Calculated properties

Formula	System	Method	Remark	⁶⁷Zn NQCC (C_Q) [MHz]
glassy InGaZnO₄	Zn atom (bonded to 4 O at 1.87 to 2.19 Å) (the higher in coupling of 2 such), non-defective cell, melt-quench realization 2	HSE06 on r2SCAN geometries	such values missed their lab check; a learned potential made the glass	34.4
amorphous 3:1:2 indium-gallium-zinc oxide	Zn atom (bonded to 4 O at 1.86 to 2.08 Å), non-defective cell, melt-quench realization 6	r2SCAN with semicore states	such values missed their lab check; a learned potential made the glass	-32.2